Computed values

We ran r2SCAN on lithium silver neptunium oxide (LiAgNpO5) (C2/c) and found that its absolute local spin moment on Ag including SOC is 0.29 μ_B.